Simulation summary

Crystal  Method  Nearest-neighbour C_ads–Co_surf distance [Å]  Nearest-neighbour O_ads–Co_surf distance [Å]  Longest carbon-carbon bond length in the adsorbate [Å]  C-O bond length of the adsorbed species [Å]
CH3CH(CH2)OH on the (0001) surface of cobalt  rev-vdW-DF2  2.09  2.11  1.53  1.46